Calculated properties

We ran RPBE//rev-vdW-DF2 on the surface reaction HCOOH(ad) → CHOH(ad) + O(ad) on ethylbenzene-modified Mo(110) (1.7 molecules nm⁻²) (1.75 nm² cell, PhEt: ethylbenzene) (remark: the search may have missed a lower arrangement of the layer) and found that its activation energy (Ea) relative to the adsorbed reactant state is 0.45 eV and its transition-state energy relative to the separately adsorbed products is 1.64 eV.

We ran r2SCAN+rVV10//rev-vdW-DF2 on CCHC(a) → CHC(a) + C(a) on Ru(0001) precovered with 3.9 × 10¹⁴ O atoms/cm² (slab area 1.02 × 10⁻¹⁴ cm² per cell) (remark: the same calculation in rev-vdW-DF2 missed its lab check on clean surfaces' barriers; the barrier may be too high, as the path starts above the reactants' lowest state) and found that its activation energy (Ea) relative to the adsorbed reactant state is 1.44 eV, its transition-state energy relative to the separately adsorbed products is 1.00 eV and its difference in gas-referenced transition-state energy between the covered and clean surfaces (covered − clean) is 1.24 eV.

When AlH(CH3)2Cl* → Al(CH3)2Cl* + H* on Al/Rh-terminated RhAl(110) is calculated with RPBE//rev-vdW-DF2 (remark: a bond is so stretched that an adsorbate may be little more than its pieces), the activation energy (Ea) relative to the adsorbed reactant state is 0.01 eV.

We ran optB88-vdW//rev-vdW-DF2 on the O-transfer step from adsorbed CH2CH(CH2)O to the Ir(211) surface, CH2CH(CH2)O* → CH2CHCH2* + O* (remark: the same calculation in rev-vdW-DF2 missed its lab check) and found that its activation energy (Ea) relative to the adsorbed reactant state is 0.69 eV.

We ran optB88-vdW//rev-vdW-DF2 on the reaction CH3CHCH2* → CH2CHCH2* + H* on Co/Si-terminated CoSi(100) (remark: the same calculation in rev-vdW-DF2 missed its lab check) and found that its activation energy (Ea) relative to the adsorbed reactant state is 0.70 eV and its apparent activation energy relative to the gas-phase reactant is -0.59 eV.

When the reaction AlH2(CH3O)* → AlH(CH3O)* + H* on Al-terminated Al3Ta(110) is calculated with r2SCAN+rVV10//rev-vdW-DF2 (remark: the same calculation in rev-vdW-DF2 missed its lab check; the top lies below the separated reactants or products), the activation energy (Ea) relative to the adsorbed reactant state is 0.53 eV and the apparent activation energy relative to the gas-phase reactant is -2.24 eV.

We ran r2SCAN+rVV10//rev-vdW-DF2 on the reaction Rh(EtCp)(cod)* → Rh(cyclo[C(CHCH3)CHCHCHCH])(cod)* + H* on Rh(111) precovered with 1.3 (EtCp) per nm² (1.57 nm² cell, cod: 1,5-cyclooctadiene) (remark: the same calculation in rev-vdW-DF2 missed its lab check on clean surfaces' barriers; the slab's lower magnetic state isn't used) and found that its activation energy (Ea) relative to the adsorbed reactant state is 0.29 eV and its difference in gas-referenced transition-state energy between the covered and clean surfaces (covered − clean) is 0.41 eV.

We ran rev-vdW-DF2 on the reaction CO2* → CO* + O* on Al/Ni-terminated NiAl(110) precovered with 4.3 CO per nm² (slab area 0.94 × 10⁻¹⁴ cm² per cell) (remark: this method missed its lab check on clean surfaces' barriers; the saddle is mainly another motion than the bond's breaking) and found that its activation energy (Ea) relative to the adsorbed reactant state is 0.49 eV, its transition-state energy relative to the separately adsorbed products is 1.38 eV and its difference in gas-referenced transition-state energy between the covered and clean surfaces (covered − clean) is -0.22 eV.

We ran rev-vdW-DF2 on CH3CHCHC* → CH2CHCHC* + H* on Al/Ir-terminated IrAl(110) (remark: this method missed its lab check) and found that its activation energy (Ea) relative to the adsorbed reactant state is 0.65 eV.

We ran RPBE//rev-vdW-DF2 on the reaction RhCp(CO)2* → RhCp(CO)* + CO* on Si-terminated MnP-type RhSi(011) (axes b < a < c) (remark: the barrier may be too low, as DFT didn't follow the whole path) and found that its activation energy (Ea) relative to the adsorbed reactant state is 0.48 eV and its apparent activation energy relative to the gas-phase reactant is 0.02 eV.

We ran RPBE//rev-vdW-DF2 on the reaction CH3N(CH3)CH2CNCH3* → CH3NCCH2* + N(CH3)2* on Si-terminated CoSi2(111) and found that its activation energy (Ea) relative to the adsorbed reactant state is 0.72 eV.

When the reaction Ti(N(CH3)2)(Cp)* → Ti(Cp)* + N(CH3)2* on Al-terminated Al3Ti(110) is calculated with rev-vdW-DF2 (remark: this method missed its lab check; the program warned about an electronic state), the activation energy (Ea) relative to the adsorbed reactant state is 0.88 eV.

When the H-transfer step from adsorbed CH2CH to the Pt(111) surface, CH2CH* → C2H2* + H* is calculated with optB88-vdW//rev-vdW-DF2 (remark: the same calculation in rev-vdW-DF2 missed its lab check), the activation energy (Ea) relative to the adsorbed reactant state is 0.88 eV.

When the conversion of Ru(CH3C(CH2)C(CH2)CH2) to Ru plus CH3C(CH2)C(CH2)CH2 (all adsorbed) on a RuAl(100) slab terminated by Al atoms is calculated with RPBE//rev-vdW-DF2 (remark: DFT didn't follow the whole path), the activation energy (Ea) relative to the adsorbed reactant state is 1.32 eV.

When *SiCl3CH3 → *CH3 + *SiCl3 on the Si-terminated (110) facet of Mo3Si is calculated with r2SCAN+rVV10//rev-vdW-DF2 (remark: the same calculation in rev-vdW-DF2 missed its lab check; only an estimate, as no saddle converged; further bonds break past the saddle), the activation energy (Ea) relative to the adsorbed reactant state is 1.72 eV and the apparent activation energy relative to the gas-phase reactant is 1.20 eV.

We ran r2SCAN+rVV10//rev-vdW-DF2 on MoO(OH)Cl2* dissociation to MoO(OH)Cl* and Cl* on the Mo/N termination of β-Mo2N(001) (remark: the same calculation in rev-vdW-DF2 missed its lab check) and found that its activation energy (Ea) relative to the adsorbed reactant state is 0.52 eV.

When the dissociation step *CHOH → *CH + *OH on the Al-terminated (001) facet of theta-phase CuAl2 is calculated with optB88-vdW//rev-vdW-DF2 (remark: the same calculation in rev-vdW-DF2 missed its lab check), the activation energy (Ea) relative to the adsorbed reactant state is 0.27 eV.

We ran r2SCAN+rVV10//rev-vdW-DF2 on the reaction Cu(dmap)2* → Cu(dmap)* + dmap* on Cu(111) (dmap: 1-dimethylamino-2-propoxide) (remark: the same calculation in rev-vdW-DF2 missed its lab check; the saddle has no imaginary mode on a rigid slab) and found that its activation energy (Ea) relative to the adsorbed reactant state is 0.14 eV and its apparent activation energy relative to the gas-phase reactant is -2.50 eV.

When the reaction Al(N(CH3)2)* → Al* + N(CH3)2* on Al/Co-terminated CoAl(110) is calculated with optB88-vdW//rev-vdW-DF2 (remark: the same calculation in rev-vdW-DF2 missed its lab check), the activation energy (Ea) relative to the adsorbed reactant state is 1.21 eV.

When Si(CH3)2(OC(CH3)(CHC(CH3)(O)))* → Si(CH3)(OC(CH3)(CHC(CH3)(O)))* + CH3* on the Ni(111) surface is calculated with rev-vdW-DF2 (remark: this method missed its lab check), the activation energy (Ea) relative to the adsorbed reactant state is 0.42 eV.

When the reaction cyclo[CH(SiI)CHCHCHCH]* → cyclo[CH(Si)CHCHCHCH]* + I* on Si-terminated hexagonal MoSi2(10-11) is calculated with rev-vdW-DF2 (remark: this method missed its lab check), the activation energy (Ea) relative to the adsorbed reactant state is 0.48 eV.

We ran RPBE//rev-vdW-DF2 on N(CH3)2* dissociation to CH3NCH2* + H* over ε-TaN(10-11) with N termination and found that its activation energy (Ea) relative to the adsorbed reactant state is 1.09 eV.

When the surface reaction Sc(C2H5)Cl2_ads → ScCl2_ads + C2H5_ads at the Al/Sc-terminated (111) surface of Al3Sc is calculated with rev-vdW-DF2 (remark: this method missed its lab check; a stray imaginary mode, so a lower structure may lie near), the activation energy (Ea) relative to the adsorbed reactant state is 0.55 eV.

We ran optB88-vdW//rev-vdW-DF2 on the dissociation of adsorbed CH2NH2 into adsorbed CHNH2 and adsorbed H on the Si-terminated (021) surface of C49-TiSi2 (indexed with a < c < b) (remark: the same calculation in rev-vdW-DF2 missed its lab check) and found that its activation energy (Ea) relative to the adsorbed reactant state is 1.40 eV.